DFT results

cubic TaNbWMo intermetallic (F-43m)
functional: HISS
density of states within about 0.2 eV of the Fermi level: 0.651 states/eV per atom
mean Fermi velocity: 7.298 10⁵ m/s